tetragonal YBiO2I2 [P4mm, no. 99]; DFT-HSE06; calculated direct band gap: 3.12 eV; calculated energy gap including spin-orbit interaction: 2.11 eV; calculated smallest direct gap including spin–orbit coupling (SOC): 2.32 eV
RbPrS2 [R-3m]; r²SCAN+rVV10; elastic constant C11: 86.9 GPa; elastic constant C12: 24.7 GPa; elastic constant C13: 26.1 GPa; elastic constant C33: 70.1 GPa; elastic constant C44: 26.9 GPa; elastic constant C14: 10.1 GPa
rhombohedral Y2Ir7 [R-3m, no. 166]; DFT-r2SCAN; V/N: 17.4 Å3/atom
trigonal ordered BiSeI0.5Br0.5 [P3m1, no. 156]; r²SCAN+rVV10; energy separation between the two highest valence bands: 0.17 eV
Bi3AsTe3S3 [R3m]; r²SCAN+rVV10; enthalpy of formation: -0.26 eV atom⁻¹
orthorhombic CaIrInSn [Cmc21, no. 36]; DFT-r2SCAN; Fermi-level DOS including spin-orbit effects: 0.41 per eV per atom
rhombohedral FeSbO2 [R-3m, no. 166]; r²SCAN+U; ρ: 6.32 g/cc
hexagonal InMoS2 [P63/mmc, no. 194]; r²SCAN+rVV10; S 3p orbital occupancy per atom: 4.3; EF-referenced center of mass of the occupied S 3p partial DOS: -5.06 eV
Ag2HgSF2 [Cmcm]; DFT-r2SCAN; calculated direct band gap: 1.59 eV; calculated energy gap including spin-orbit interaction: 1.25 eV
hexagonal Y3CoGa3Ge2 [P-62m, no. 189]; DFT-r2SCAN; electric field gradient Vzz at Y: -2.12 ×10²¹ V/m²; asymmetry parameter of the electric field gradient at Y: 0.23; electric field gradient Vzz at Co: 5.87 ×10²¹ V/m²; asymmetry parameter of the electric field gradient at Co: 0.00; abs(CQ) for Co: 59.7 MHz; Co NQR frequency ν_NQR (highest line): 12.8 MHz
tetragonal CeFe2Si2 [I4/mmm, no. 139]; DFT-r2SCAN; R(450 nm): 45 %; R(550 nm): 47 %; R(633 nm): 49 %; R(650 nm): 50 %
triclinic PbAl(OH)2F3 [P-1, no. 2]; r²SCAN+rVV10; bulk/shear modulus ratio: 2.57; vl: 4.03 km/s; S-wave velocity VS: 2.04 km/s; average elastic wave velocity vm: 2.29 km/s; Debye temperature TD: 308 K; minimum lattice thermal conductivity κ_min: 0.93 W/m·K